Calculated properties

Crystal  Symmetry  Method  Result
RbBa₂CeBr₈ (rubidium barium cerium bromide)  P2/m  r2SCAN+U shifted to the HSE06 gap  onset of direct absorption at 1 per μm 6.11 eV; theoretical onset above band gap 1.27 eV; onset of direct absorption at 10 per μm 7.71 eV; direct absorption at 589 nm 0.00 per μm; efficiency of an ideal solar cell 0.5 μm thick by direct absorption 0.0 %
Tl₂MnSiS₄  P1̄  r2SCAN+rVV10 shifted to the HSE06 gap  onset of direct absorption at 1 per μm 2.99 eV; theoretical onset above band gap 0.11 eV; onset of direct absorption at 10 per μm 3.35 eV; direct absorption at 589 nm 0.00 per μm; efficiency of an ideal solar cell 0.5 μm thick by direct absorption 4.8 %
Rb₄PuO₅ (rubidium plutonium oxide)  I4/m  r2SCAN shifted to the HSE06 gap  onset of direct absorption at 1 per μm 2.87 eV; theoretical onset above band gap 0.01 eV; onset of direct absorption at 10 per μm 2.87 eV; direct absorption at 589 nm 0.00 per μm; efficiency of an ideal solar cell 0.5 μm thick by direct absorption 2.7 %
ordered RbCd₀.₅Zn₀.₅P  P6̄m2  r2SCAN+rVV10 shifted to the HSE06 gap  onset of direct absorption at 1 per μm 1.62 eV
monoclinic LaVO₃  -  r2SCAN+U shifted to the HSE06 gap  onset of direct absorption at 1 per μm 2.84 eV; theoretical onset above band gap 0.08 eV; onset of direct absorption at 10 per μm 2.96 eV; direct absorption at 589 nm 0.00 per μm; efficiency of an ideal solar cell 0.5 μm thick by direct absorption 5.5 %
TaSe₄Cl₆  P1̄  r2SCAN+rVV10 shifted to the HSE06 gap  onset of direct absorption at 1 per μm 1.22 eV
ordered CeOI₀.₅Br₀.₅  P4mm  r2SCAN+U shifted to the HSE06 gap  onset of direct absorption at 1 per μm 3.78 eV; theoretical onset above band gap 0.44 eV; onset of direct absorption at 10 per μm 6.26 eV; direct absorption at 589 nm 0.00 per μm; efficiency of an ideal solar cell 0.5 μm thick by direct absorption 0.4 %
MnOF2  P-1  r2SCAN+U+rVV10 shifted to the HSE06 gap  onset of direct absorption at 1 per μm 3.72 eV; theoretical onset above band gap 0.02 eV; onset of direct absorption at 10 per μm 4.81 eV; direct absorption at 589 nm 0.00 per μm; efficiency of an ideal solar cell 0.5 μm thick by direct absorption 0.4 %